formula & space group & case & method & remark & result \\
\hline
MgCdS₂ & P3m1 & Mn-on-Cd substitution (Mn_Cd) (site 2 of 3), 1 of 9 replaced & r²SCAN & - & cell spin magnetic moment 5 μB; largest local spin magnetic moment μ_spin 4.365 μB \\
Ag8Ge & I4/mmm & - & GGA-PBEsol & - & atomic volume 16.7 Å3/atom \\
WCuAl(112̄0) & P3₁12 & film thickness 8.8 Å & optB88-vdW & - & electronic density of states near the Fermi level (within about 0.2 eV) 0.759 states/eV per atom \\
Sc₅RhAu₄(110) & P4/mmm & film thickness 9.4 Å & LDA & - & work function Φ 3.42 eV \\
HfPtPdCu(100) & I4̄m2 & film thickness 5.9 Å & PET-MAD-S 1.6 (machine-learned potential) & - & specific surface energy 2.19 J m-2 \\
TaNb₂Ge₆ & C222 & - & PET-OMAD-S (machine-learned potential) & - & E_form -0.41 eV/atom \\
Pd5Sn7 & I4mm & In substituting for Sn (site 2 of 3), 1 in 21 & r²SCAN & - & substitutional energy -0.39 eV \\
Co₁₀NiCu & P3m1 & - & GGA-PBEsol & - & electronic density of states near the Fermi level (within about 0.4 eV) 0.947 states/eV per atom; DOS spin polarization near E_F -49.56 %; G_VRH 113.3 GPa; Hill-averaged Young's modulus 292.8 GPa; single-crystal elastic constant C11 401.3 GPa; single-crystal elastic constant C12 180.3 GPa \\
Sn₃O₄ & P2₁/c & Au-on-Sn substitution (Au_Sn) (3-fold site), 1 of 12 replaced & rev-vdW-DF2 & doubtful: it includes the strain energy of another functional's geometry & substitutional energy 4.36 eV \\
D022 VPd₃(100) & - & film thickness 7.6 Å & GGA-PBEsol & not the ground state & work function Φ 4.83 eV \\
Ta8Pd & I4/mmm & - & PET-OMat-S (machine-learned potential) & - & atomic volume 17.9 Å3/atom \\
Ba₂CaMg₃ & P4/mmm & Hf-on-Ca substitution (Hf_Ca), 1 of 4 replaced & r²SCAN & - & lattice constant a 4.123 Å; length of lattice vector c 13.01 Å; average of the 8 shortest interatomic distances from the doping site 3.128 Å; ΔV/V (per-atom volumes) -3.442 % \\
Hf₄Fe(100) & I4/m & film thickness 11.5 Å & r2SCAN+rVV10 & - & work function Φ 3.74 eV \\
RbAuTe & P63/mmc & K substituting for Rb, 1 in 8 & LDA & doubtful: it includes the strain energy of another functional's geometry & substitutional energy 0.03 eV \\
Ca₅AuZn₄ & P4/mmm & - & HSE06 & doubtful: it includes the strain energy of another functional's geometry & E_form -0.29 eV/atom \\
Zr₃RuRh₂ & P3̄m1 & - & PET-OMAD-S (machine-learned potential) & - & bulk elastic modulus 173 GPa \\
In₂Al₃P₄Sb(112̄0) & R3m & film thickness 4.1 Å & TASK & - & electron affinity 3.02 eV \\
Mg₂OS & Pmmn & Po-on-S substitution (Po_S), 1 of 8 replaced & PET-MAD-S 1.6+D3(BJ) (machine-learned potential) & - & substitutional energy 3.42 eV \\
PdCuAl2 & Fm-3m & (110) surface, 12.7 Å film & HSE06 & - & theoretical electronic band gap 0.00 eV \\
Hf₂TiGeO₈ & P2/m & neutral O vacancy (V_O) (next to 1 Hf and 2 Ti), calculated in a cell of 24 atoms & GGA-PBEsol & doubtful: the moment doesn't fit the electron count, so bands are partly filled on this k-mesh & theoretical widest band gap in the vicinity of the Fermi level 2.123 eV; theoretical occupied-unoccupied gap 0.000 eV \\
Pb₃CdSSe₃ & - & neutral Pb-on-Cd antisite (Pb_Cd) in a sheet, calculated in a cell of 32 atoms & r²SCAN & - & theoretical widest band gap in the vicinity of the Fermi level 1.540 eV; theoretical occupied-unoccupied gap 1.540 eV \\
CsY₂F₇ & Cmmm & neutral F vacancy (V_F) (site 2 of 3), 40-site supercell, all Δμ = 0 relative to the elemental phases & HSE06 & - & defect formation energy 6.82 eV \\
Ta₄Nb₃V & P4/mmm & - & r2SCAN+SOC & - & electronic density of states near the Fermi level (within about 0.4 eV) 1.381 states/eV per atom \\
Cs₂SrPb₂Se₄(100) & C2/m & film thickness 8.3 Å & HSE03 & - & theoretical minimum vertical band gap 2.090 eV \\
cubic BaFeO3 & Pm-3m & Cs substituting for Ba, 1 in 8 & LDA & doubtful: it includes the strain energy of another functional's geometry & substitutional energy 5.34 eV \\
PdAuAgIn(100) & I4̄m2 & film thickness 4.2 Å & r2SCAN+SOC & - & electronic density of states near the Fermi level (within about 0.2 eV) 0.348 states/eV per atom \\
ZnInPS & R3m & - & GGA-PBEsol & - & single-crystal elastic constant C13 40.57 GPa; single-crystal elastic constant C33 127.6 GPa; single-crystal elastic constant C44 26.99 GPa; Hill-averaged Poisson ratio 0.302; polycrystalline P-wave velocity 4.950 km/s; isotropic aggregate V_S 2.635 km/s \\
HfZr₃Sb₂As₂ & P3m1 & neutral native Sb interstitial (Sbᵢ), calculated in a cell of 32 atoms & r²SCAN & - & maximum atomic displacement in the host lattice 3.220 Å \\
RuO₂ & P4₂/mnm & N-on-O substitution (N_O), 12.5% N substitution & r²SCAN & - & lattice constant a 4.562 Å; length of lattice vector c 3.025 Å; average of the 3 shortest interatomic distances from the doping site 1.893 Å; ΔV/V (per-atom volumes) 0.623 % \\
AuAg₅Zn₆ & C2/m & - & PET-MAD-S 1.6 (machine-learned potential) & doubtful & bulk elastic modulus 93 GPa \\
CsGaBiH & P3m1 & - & r²SCAN & - & atomic volume 30.1 Å3/atom \\
CaSn₂S₅(110) & P1̄ & film thickness 7.7 Å & r²SCAN & - & electron affinity 5.47 eV \\